DFT results

Formula & Symmetry & System & Functional & Remark & Binding energy E$_b$ between the vacancy and the H interstitial (zero-point vibrations omitted, positive if binding is favourable) [eV] & Zero-point-corrected vacancy binding energy E$_{bind}$ of interstitial H (ZPE from r2SCAN, positive when binding is favorable) [eV] \\
\hline
WSi$_2$ (tungsten disilicide) & I4/mmm & H trapped at a vacancy of W, H in 1-fold Si coordination & RPBE on rescaled r2SCAN geometries & not checked against measurements & 0.68 & 0.72 \\
NbSi$_2$ (niobium disilicide) & P6$_2$22 & H trapped at a vacancy of Si, H with 1 Si and 1 Nb neighbors & PBEsol on rescaled r2SCAN geometries & not checked against measurements & 0.85 & 0.87 \\